non-crystalline In–Ga–Zn oxide with [In]:[Ga]:[Zn] = 2:1:3, O atom (neighbours Zn at 1.90 Å (which has 4 O), Zn at 1.92 Å (5 O), In at 2.17 Å (6 O), Zn at 2.50 Å (5 O)), melt-quench model no. 1, without defects, 1 eV smearing, energy calibration from the experimental ZnO peak position by r²SCAN with half a core hole (remark: such values missed their lab check; a learned potential made the glass) → E_onset (O K-edge, σ = 0.25 Mb) 531.10 eV, O K-edge XAS centroid (528–548 eV) 538.89 eV, O K-edge XANES peak energy (peak 1 of 2) 534.7 eV, energy of the 2nd of 2 maxima in the oxygen K-edge X-ray absorption spectrum 539.0 eV
CHCCHCC* dissociation to CHCC* and CHC* on Al–Ir-terminated IrAl(110) with an adlayer of 15.6 Al atoms nm⁻², A = 1.02 nm² by harmonic transition-state theory on optB88-vdW//rev-vdW-DF2 (remark: the same calculation in rev-vdW-DF2 missed its lab check on clean surfaces' barriers; the surface itself rearranges; the barrier may be too high, as the path starts above the reactants' lowest state) → log10 of the forward rate constant in s⁻¹ at 200 °C -3.5, log10 of the forward rate constant in s⁻¹ at 300 °C -0.5, log10 of the forward rate constant in s⁻¹ at 400 °C 1.6
Zr in place of one Ta atom 3.3 Å below the Si-terminated TaSi2(10-12) surface by BEEF-vdW on rescaled rev-vdW-DF2 geometries (remark: the same calculation in rev-vdW-DF2 missed its lab check on pure metals) → E_sub (Zr replacing Ta, solid Zr and Ta as references) -0.12 eV, segregation energy E_seg with respect to the same type of site at a depth of 4.2 Å (negative if this site is favoured) -0.10 eV
zinc blende indium phosphide (F4̄3m, No. 216), P_In–P_In, charge -1, spin 1/2, about C1 symmetry, nucleus: In with 4 P at 2.55 to 2.58 Å, 3.83 Å from the atom with the most spin by HSE06 (remark: this charge is never the stable one; the isotropic part lacks core polarization) → smallest-magnitude principal component of the indium-115 hyperfine interaction 174 MHz, ¹¹⁵In A-tensor principal component (middle in magnitude) 177 MHz, largest-magnitude principal value of the ¹¹⁵In hyperfine tensor 193 MHz
gaseous benzotriazole by G0W0@ωB97X-D3(BJ)//ωB97X-D3(BJ) (remark: not checked against measurements) → vertical ionization energy from occupied level 20 (counted from the HOMO, degenerate levels as one) 33.3 eV
Si on Al's site near the interface of amorphous Al2O3 on amorphous SiO2, 4.9 Å into the amorphous Al2O3 from interface 2, at a site bonded to 5 O by HSE06 (remark: one site in one model; the glass itself may hold the carrier; includes a wider rearrangement of the stack; not converged with the cell's size; this method missed its lab check; includes rebonding) → mass-weighted structural difference between the equilibrium geometries in charge states +1 and -1 12.9 amu^½ Å
amorphous indium gallium oxide with an atomic In:Ga ratio of 2:1, Ga atom (bonded to 5 O; 3.88 Å from the defect) at an O vacancy holding one H (charge -1; as H on metal; the missing O was bonded to 1 In and 2 Ga; nearest metals In at 1.5 Å, Ga at 2.1 Å, Ga at 2.1 Å, In at 3.2 Å and Ga at 3.4 Å) by LAK on r²SCAN geometries (remark: such values missed their lab check; a learned potential made the glass; the structure isn't a minimum in HSE06; it may ionize in a larger cell; metals trap two of the electrons, and in HSE06 such forms are almost never as stable as charge +1) → ⁷¹Ga quadrupolar coupling constant C_Q 14.8 MHz
SiHCl₃/NiSi(111) adsorption system (Ni/Si-terminated, 7.8 Ni/nm² preadsorbed), A = 1.16 nm² by r²SCAN+rVV10//rev-vdW-DF2 (remark: the same calculation in rev-vdW-DF2 missed its lab check on clean surfaces; an adsorbed state may be short-lived; it may split as it lands; it binds differently on the clean surface) → change in adsorption energy relative to the clean surface (positive = weaker binding) -1.50 eV
gas-phase reaction Nb(CH₃)₃Cl₂ + HCOOH → Nb(HCOO)(CH₃)₃Cl + HCl by transition-state theory with Eckart tunneling on PBE0-D3(BJ)//ωB97X-D3(BJ) (remark: the same calculation in ωB97M-V missed its lab check on rates) → log10 rate constant (cm3 molecule-1 s-1, 100 °C, high-P limit) -16.3, log10 rate constant (cm3 molecule-1 s-1, 200 °C, high-P limit) -16.0, log10 rate constant (cm3 molecule-1 s-1, 300 °C, high-P limit) -15.8, log10 rate constant (cm3 molecule-1 s-1, 400 °C, high-P limit) -15.5
HF/H₃O⁺-mediated aqueous Si-O bond scission in Si(OH)₃-OSi(CH₃)₃, modelling a silylated oxide or a low-k film, associative alternative to the most favorable pathway found, 1 M etchant as a preformed complex, 3 added explicit waters by ωB97M-V/C-PCM//B3LYP-D4 (remark: this method missed its lab check) → effective activation Gibbs energy at 25 °C (maximum rise above the lowest preceding minimum, reactants included) 74.4 kJ/mol
bare GaAs(110), N atom (bonded to 2 C and Ta, and to Ga of the surface) of intact adsorbed Ta(NMe2)5, coverage 0.74 per nm² by r²SCAN on r²SCAN+rVV10 geometries → atoms-in-molecules (AIM) charge on N in the ground state -1.27 e, final-state Bader charge of N, including the core-hole charge -1.20 e, number of electrons gained by the adsorbate on core-hole formation from Bader analysis, which overestimates the charge transfer 0.29
clean TiN(100), ordered monolayer of the alkyne C8H6 (R-C≡CH → RCC* + ½ H2, R = phenyl), 2-molecule cell, 4.48 molecules/nm² by rev-vdW-DF2 (remark: this kind of calculation missed its lab check; such tilts were far too large) → average angle between the molecular tails and the surface normal 30 °
an O vacancy near the interface of SiO2 on Si0.75Ge0.25(110) strained to Si, 2.6 Å into the amorphous SiO2 from interface 2, at a site bonded to 2 Si by TASK (remark: one site in one model; one charge is only metastable; the carrier is trapped on other atoms nearby; its rebonding leaves an atom further out short of a bond; the same calculation in HSE06 missed its lab check) → ε(+2/+1) − E_VBM, Si₀.₇₅Ge₀.₂₅ -0.24 eV, ε(+1/0) − E_VBM, Si₀.₇₅Ge₀.₂₅ -1.65 eV
amorphous In-Ga-Zn oxide (In:Ga:Zn = 1:1:2), O atom (bonded to 1 In and 2 Ga at 1.84 to 2.11 Å), defect-free, quenched sample 7 by HSE06 on r²SCAN geometries (remark: such values missed their lab check; a learned potential made the glass) → ¹⁷O quadrupole coupling constant (C_Q) 6.14 MHz
single Bi atom adsorbed at an A-type, square-microfaceted step of Ti(0001) by transition-state theory on PBEsol (remark: the same calculation in r2SCAN+rVV10 missed its lab check on barriers) → single-path hop rate of a step-attached adatom along the step foot at 25 °C 4.2e+08 s⁻¹, single-path hop rate of a step-attached adatom along the step foot at 100 °C 2e+09 s⁻¹, single-path hop rate of a step-attached adatom along the step foot at 250 °C 1.2e+10 s⁻¹, single-path hop rate of a step-attached adatom along the step foot at 400 °C 3.4e+10 s⁻¹
monoclinic zirconia (P2₁/c, No. 14), Fe_Zr, charge -2, spin 2, about C1 symmetry, nucleus: Zr with 7 O at 1.96 to 2.34 Å, 3.87 Å from the atom with the most spin by r²SCAN on HSE06 geometries → net spin within the atom's Voronoi cell 0.004 electrons